{"compound": "Nb6TeSe2", "space_group": "C2/m, No. 12", "method": "r²SCAN+rVV10", "mean Bader charge (Nb) [e]": 0.44, "mean Bader charge (Te) [e]": -0.69, "mean Bader charge (Se) [e]": -0.98}
{"compound": "ZnV3O7", "space_group": "Pnma", "method": "r²SCAN+U", "mean Bader charge (Zn) [e]": 1.44, "mean Bader charge (V) [e]": 2.12, "mean Bader charge (O) [e]": -1.12}
{"compound": "V12IrSn3", "space_group": "Pmmm", "method": "r2SCAN", "mean Bader charge (V) [e]": 0.51, "mean Bader charge (Ir) [e]": -2.38, "mean Bader charge (Sn) [e]": -1.24}
{"compound": "Y2Pd4Ga5", "space_group": "Fmmm, No. 69", "method": "r2SCAN", "mean Bader charge (Y) [e]": 1.76, "mean Bader charge (Pd) [e]": -0.92, "mean Bader charge (Ga) [e]": 0.03}
{"compound": "A15 Nb3Al", "method": "r2SCAN", "mean Bader charge (Nb) [e]": 0.08, "mean Bader charge (Al) [e]": -0.24}
{"compound": "C4H10ClNO3", "space_group": "P21", "method": "r²SCAN+rVV10", "mean Bader charge (C) [e]": 0.73, "mean Bader charge (H) [e]": 0.25, "mean Bader charge (O) [e]": -1.19, "mean Bader charge (N) [e]": -1.15, "mean Bader charge (Cl) [e]": -0.75}
{"compound": "Ti2NiZn", "space_group": "P4mm", "method": "r2SCAN", "mean Bader charge (Ti) [e]": 0.71, "mean Bader charge (Ni) [e]": -0.94, "mean Bader charge (Zn) [e]": -0.47}
{"compound": "KOsOF4", "space_group": "C2/m", "method": "r2SCAN", "mean Bader charge (K) [e]": 0.92, "mean Bader charge (Os) [e]": 2.62, "mean Bader charge (O) [e]": -0.94, "mean Bader charge (F) [e]": -0.65}
{"compound": "Nb4Fe3Si5", "space_group": "Amm2, No. 38", "method": "r2SCAN", "mean Bader charge (Nb) [e]": 0.89, "mean Bader charge (Fe) [e]": -0.35, "mean Bader charge (Si) [e]": -0.50}
{"compound": "V3Ir5", "space_group": "Cmmm, No. 65", "method": "r2SCAN", "mean Bader charge (V) [e]": 1.29, "mean Bader charge (Ir) [e]": -0.77}
{"compound": "LaCuZnAl2", "space_group": "Imm2, No. 44", "method": "r2SCAN", "mean Bader charge (La) [e]": 1.43, "mean Bader charge (Cu) [e]": -1.44, "mean Bader charge (Zn) [e]": -0.53, "mean Bader charge (Al) [e]": 0.27}
{"compound": "ZrTiCSe", "space_group": "P63mc, No. 186", "method": "r2SCAN", "mean Bader charge (Zr) [e]": 1.75, "mean Bader charge (Ti) [e]": 1.61, "mean Bader charge (C) [e]": -2.13, "mean Bader charge (Se) [e]": -1.24}
{"compound": "Ba2AgGa4Ge3", "space_group": "P-4m2, No. 115", "method": "r2SCAN", "mean Bader charge (Ba) [e]": 1.25, "mean Bader charge (Ag) [e]": -0.54, "mean Bader charge (Ga) [e]": 0.00, "mean Bader charge (Ge) [e]": -0.65}
{"compound": "La5Ru2Sn", "space_group": "I4/mcm, No. 140", "method": "r2SCAN", "mean Bader charge (La) [e]": 1.06, "mean Bader charge (Ru) [e]": -1.72, "mean Bader charge (Sn) [e]": -1.87}
{"compound": "RaSrTa2O7", "space_group": "Immm, No. 71", "method": "r2SCAN", "mean Bader charge (Ra) [e]": 1.68, "mean Bader charge (Sr) [e]": 1.64, "mean Bader charge (Ta) [e]": 3.01, "mean Bader charge (O) [e]": -1.33}
{"compound": "Ba3In2PaO9", "space_group": "P-3m1, No. 164", "method": "r2SCAN", "mean Bader charge (Ba) [e]": 1.60, "mean Bader charge (In) [e]": 1.97, "mean Bader charge (Pa) [e]": 2.89, "mean Bader charge (O) [e]": -1.29}
{"compound": "Ba2Pd2GaAl", "space_group": "Ibam, No. 72", "method": "r²SCAN+rVV10", "mean Bader charge (Ba) [e]": 1.04, "mean Bader charge (Pd) [e]": -1.88, "mean Bader charge (Ga) [e]": 0.18, "mean Bader charge (Al) [e]": 1.50}
{"compound": "Sr4Bi6O19", "space_group": "I23", "method": "r2SCAN", "mean Bader charge (Sr) [e]": 1.68, "mean Bader charge (Bi) [e]": 2.60, "mean Bader charge (O) [e]": -1.17}
{"compound": "Ca3Y2UN6", "space_group": "C2/m, No. 12", "method": "r2SCAN", "mean Bader charge (Ca) [e]": 1.45, "mean Bader charge (Y) [e]": 1.99, "mean Bader charge (U) [e]": 2.44, "mean Bader charge (N) [e]": -1.80}
{"compound": "Y2ScZn", "space_group": "Imm2", "method": "r2SCAN", "mean Bader charge (Zn) [e]": -2.04}
{"compound": "ScMg3Cu8", "space_group": "P3m1, No. 156", "method": "r2SCAN", "mean Bader charge (Sc) [e]": 1.52, "mean Bader charge (Mg) [e]": 1.56, "mean Bader charge (Cu) [e]": -0.77}
{"compound": "Rb3K2NpS6", "space_group": "C2/m, No. 12", "method": "r²SCAN+rVV10", "mean Bader charge (Rb) [e]": 0.81, "mean Bader charge (K) [e]": 0.81, "mean Bader charge (Np) [e]": 2.03, "mean Bader charge (S) [e]": -1.01}
{"compound": "Mg2Ag5Au5", "space_group": "C2/m, No. 12", "method": "r2SCAN", "mean Bader charge (Mg) [e]": 1.60, "mean Bader charge (Ag) [e]": -0.01, "mean Bader charge (Au) [e]": -0.63}
{"compound": "NH4VP2O7", "space_group": "P21/c, No. 14", "method": "r²SCAN+U", "mean Bader charge (N) [e]": -1.17, "mean Bader charge (H) [e]": 0.50, "mean Bader charge (V) [e]": 2.08, "mean Bader charge (P) [e]": 3.89, "mean Bader charge (O) [e]": -1.53}